At the r²SCAN shifted to the HSE06 gap level, Na₃Ca₂AmO₆ (space group C2/m, monoclinic) shows a direct-transition absorption onset at α = 1 × 10⁴ cm⁻¹ of 3.08 eV, a calculated excess of the optical onset over the energy gap of 0.10 eV, a direct-transition absorption onset at α = 10 × 10⁴ cm⁻¹ of 4.51 eV, a direct absorption coefficient at 589 nm of 0.00 per μm and a theoretical maximum power conversion efficiency of a 0.5 μm thick solar cell from direct absorption of 3.2 %.